Simulation summary

## CrW$_2$Si$_2$C$_5$ in P3m1, at the lattice parameters of W$_2$HfSi$_2$C$_5$
SevenNet-l3i5 (machine-learned potential) results
lowest ω$_{opt}$(Γ) (< 0 if imaginary): 47.33 cm-1

## C15 LaNi2 in Fd-3m
PBEsol results
lowest ω$_{opt}$(Γ) (< 0 if imaginary): 104.9 cm-1

## cesium nitrate in R3m
SevenNet-0 (machine-learned potential) results
lowest ω$_{opt}$(Γ) (< 0 if imaginary): 77.29 cm-1

## GaAl3N3P in Amm2
r2SCAN results
lowest ω$_{opt}$(Γ) (< 0 if imaginary): 116.3 cm-1

## AlNi$_2$Zr$_2$Sb in I-42d
HSE06 results
lowest ω$_{opt}$(Γ) (< 0 if imaginary): 105.9 cm-1

## Mo$_2$YLaN$_6$ in Amm2, (010) biaxial strain, ε = -2.25%
r2SCAN results
lowest ω$_{opt}$(Γ) (< 0 if imaginary): 89.67 cm-1

## HgCs$_2$ClBr$_3$ in Immm, (100) biaxial strain, ε = -1%
r2SCAN results
lowest ω$_{opt}$(Γ) (< 0 if imaginary): 30.03 cm-1
orientationally averaged electronic relative permittivity ε$_r$,∞: 3.390
polarization-averaged long-wavelength refractive index: 1.841

## Pt$_2$VNb in P4/mmm
PET-OMat-S (machine-learned potential) results
lowest ω$_{opt}$(Γ) (< 0 if imaginary): 78.35 cm-1